CrSeS [C2/m] by r2SCAN+rVV10 → calculated E_g (direct) 0.44 eV
Cs₂O₂ [Immm] by HSE → calculated E_g (direct) 3.20 eV
Cs₂Hg₃Ge₂S₈ [P1̄] by HSE → calculated E_g (direct) 2.98 eV
YBr₃ [R3̄] by HSE06+D3 → calculated E_g (direct) 5.16 eV, density ρ 4.13 g/cm^3, energy relative to the most stable decomposition products 11 meV/atom; vs measured: density = 3.95 g/cm³ (FeCl3 type)
Cu2Ga2Te3S [C2] by HSE → calculated E_g (direct) 1.48 eV
Ca₂PdTiO₆ [P2₁/c] by HSE → calculated E_g (direct) 2.48 eV
K₄PdH₄Te [I4/mmm] by HSE → calculated E_g (direct) 2.61 eV
BaInPF [R3̄m] by r²SCAN → calculated E_g (direct) 1.21 eV